compound  symmetry  case  method  result
yttrium indium gallium oxide Y2InGaO6  P-6m2  [11-20]–[0001] shear strain: +1.2%  MACE-MPA-0 (machine-learned potential)  strain energy Es 0.527 meV/atom; τ 1.023 GPa
monoclinic InGaO3  C2/m  -0.5% uniaxial strain along [010]  PBE+D4  strain energy Es 0.204 meV/atom; σ_uniaxial (tensile > 0) -1.070 GPa
Hg-1223 (HgBa2Ca2Cu3O8)  -  uniaxially strained by +2.4% along [100], zero transverse strain  PBEsol  strain energy Es 4.734 meV/atom; σ_uniaxial (tensile > 0) 4.554 GPa
MgGeO3  Cm  uniaxially strained by +1% along [100], zero transverse strain  rigid-ion Morse (force field)  strain energy Es 0.671 meV/atom; σ_uniaxial (tensile > 0) 1.968 GPa
CuPt-ordered In0.5Ga0.5Sb  -  (0001) biaxial strain, ε = -2.4%  PBE+D3(BJ)  strain energy Es 11.21 meV/atom; mean biaxial stress (tension positive) -2.400 GPa
cubic ZnS  -  uniaxially strained by -0.5% along [110]  PBE+D3(BJ)  strain energy Es 0.150 meV/atom; σ_uniaxial (tensile > 0) -0.449 GPa
gallium arsenide GaAs  -  (001) biaxial strain, ε = -1%  bond-order (force field)  strain energy Es 1.768 meV/atom; mean biaxial stress (tension positive) -1.256 GPa
rorisite (CaFCl)  P4/nmm  +3.6% biaxial strain in the (100) plane  PBE  strain energy Es 10.39 meV/atom; mean biaxial stress (tension positive) 2.475 GPa
aluminum nitride AlN  -  uniaxially strained by +1% along [1-100], zero transverse strain  MEAM (force field)  strain energy Es 1.057 meV/atom; σ_uniaxial (tensile > 0) 3.210 GPa
ZrGeSi2O8  P2/m  (100) biaxial strain, ε = +2%  rigid-ion Morse (force field)  strain energy Es 10.63 meV/atom; mean biaxial stress (tension positive) 8.563 GPa
AlBN2  R3m  (0001) biaxial strain, ε = -1%  PBEsol  strain energy Es 3.135 meV/atom; mean biaxial stress (tension positive) -6.022 GPa
intermetallic Co9PtNi2  P4/mmm  (001) biaxial strain, ε = +3%  PET-OMat-S (machine-learned potential)  strain energy Es 12.68 meV/atom; mean biaxial stress (tension positive) 5.626 GPa
hafnium chloride HfCl4  P2/c  [010]–[001] shear strain: +2.25%  PET-MAD-S 1.6+D3(BJ) (machine-learned potential)  strain energy Es 0.509 meV/atom; τ 0.262 GPa
Ge5Si9  R3m  uniaxially strained by -1.5% along [0001]  Tersoff (force field)  strain energy Es 2.430 meV/atom; σ_uniaxial (tensile > 0) -2.484 GPa
Sn6SSe2Te3  C2/m  (001) biaxial strain, ε = -1%  PET-OMAD-S (machine-learned potential)  strain energy Es 0.875 meV/atom; mean biaxial stress (tension positive) -0.481 GPa
Ni  Fm-3m  +0.75% shear strain between [110] and [001]  MACE-MPA-0 (machine-learned potential)  strain energy Es 0.262 meV/atom; τ 1.019 GPa
Hf2Zr5N7  C2/m  -1.2% biaxial strain in the (010) plane  PET-OMat-S (machine-learned potential)  strain energy Es 4.960 meV/atom; mean biaxial stress (tension positive) -5.578 GPa
Al4PAs2Sb  Pm  uniaxially strained by +2.4% along [001]  PBEsol  strain energy Es 4.124 meV/atom; σ_uniaxial (tensile > 0) 2.314 GPa
potassium silver sulfide K5AgS3  P-62m  (0001) biaxial strain, ε = -3%  MACE-MPA-0 (machine-learned potential)  strain energy Es 12.24 meV/atom; mean biaxial stress (tension positive) -2.143 GPa
Bi2Sb2Se3Te3  R3m  uniaxially strained by -2% along [1-100]  PBE+D3(BJ)  strain energy Es 2.195 meV/atom; σ_uniaxial (tensile > 0) -1.167 GPa
MgO  Fm-3m  +1.6% biaxial strain in the (111) plane  rigid-ion Morse (force field)  strain energy Es 5.031 meV/atom; mean biaxial stress (tension positive) 5.149 GPa
GeSi2N4  P21/m  (100) biaxial strain, ε = +1%  PBE  strain energy Es 2.856 meV/atom; mean biaxial stress (tension positive) 4.160 GPa
HfSnS2Se2  Pm  uniaxially strained by +2% along [001]  PET-OMAD-S+D3(BJ) (machine-learned potential)  strain energy Es 2.460 meV/atom; σ_uniaxial (tensile > 0) 1.767 GPa
Ti3CN2  Immm  (001)-plane biaxial strain: -2.4%, cell clamped out of plane  PET-OMAD-S (machine-learned potential)  strain energy Es 24.25 meV/atom; mean biaxial stress (tension positive) -17.87 GPa